Computed values

amorphous gallium-zinc oxide (1:1 Ga:Zn), O atom (neighbours Ga at 1.83 Å (which has 4 O), Zn at 1.89 Å (4 O), Ga at 1.90 Å (5 O)), defect-free, quenched sample 4, 1 eV broadening, energy scale calibrated to ZnO's measured peak / r²SCAN with a full core hole (remark: such values missed their lab check; a learned potential made the glass) / E_peak (O K-edge XAS, peak 5 of 5) 545.4 eV